{"compound": "diffusion of the Si self-interstitial along the (011) twin boundary in MnP-type NiSi", "method": "RPBE", "remark": "not checked against measurements; the defect's lowest form includes an antisite, and might come apart", "defect formation energy at the boundary minus that of the same defect in bulk NiSi [eV]": -0.41}